DFT results

Formula  Symmetry  Method  Remark  Mixing enthalpy with respect to I212121 In4P3As and I212121 Al4P3As [meV per atom]
AlIn7P6As2  C2  PBE+rVV10L  doubtful: it includes the strain energy of another functional's geometry  2.135